Simulation summary

Within r2SCAN, Mg2SnPbS2Se2 (Cm) ([001] axis strained uniaxially by +2%) is found to have a calculated band gap of 1.3 eV.

Hf4AgN2S (P-6m2) was studied in HSE06, where its calculated band gap equals 0.0 eV.

Within MS1, LiRh2Si (Fm-3m) is found to have a calculated band gap of 0.0 eV.

Within r2SCAN+rVV10, Pd2SiGeS6 (Cm) is found to have a calculated band gap of 1.4 eV.

Within HSE06, TiNb2RuN4 (Pmm2) is found to have a calculated band gap of 0.0 eV.

SrNiP (P-6m2) was studied in AM05, where its calculated band gap equals 0.0 eV.

Within LDA, NbAlW10 (P-1) is found to have a calculated band gap of 0.0 eV.

Sr2SeH2 (I4/mmm) was studied in TASK, where its calculated band gap equals 3.7 eV.